Calculated properties

Compound, Space group, System, Functional, Result
InGa2Al3N6, "Cm, No. 8", -, DFT-PBE, cell volume per atom 11.8 Å^3/atom
K2SbNbO6, "Pmm2, No. 25", "-3% (100) biaxial strain, out-of-plane dimension fixed", DFT-PBEsol, mean nearest-neighbor separation 2.101 angstrom; d_min(Nb–first shell) 1.924 angstrom; d_max from Nb to its first coordination shell 1.990 angstrom